Calculated properties

Sc6ZnGa (P4/mmm)
functional: r2SCAN
cell volume per atom: 22.0 Å^3/atom

cobalt manganese fluoride (CoMnF4) (P2/m)
functional: r²SCAN+U
volumetric mass density: 4.29 g/cm3

ScZnAl intermetallic (Cmcm)
functional: r2SCAN
volumetric mass density: 4.42 g/cm3
E_coh per atom: 3.50 eV atom⁻¹
DOS at E_F: 0.64 per eV per atom

CoFeO2(OH)2 (Pm)
functional: r²SCAN+rVV10
cell volume per atom: 7.5 Å^3/atom

lithium chromium fluoride (LiCrF6) (R-3)
functional: r²SCAN+U
volumetric mass density: 3.10 g/cm3
energy relative to the most stable decomposition products: -21 meV per atom

perovskite calcium metaplumbate
functional: r²SCANh
formation energy per atom: -1.93 eV atom⁻¹

silver magnesium fluoride (AgMgF5) (P-1)
functional: HSE06
calculated band gap: 3.14 eV

Pa2Ag intermetallic (R-3m)
functional: optB86b-vdW
volumetric mass density: 13.70 g/cm3
DOS at E_F: 1.801 per eV per atom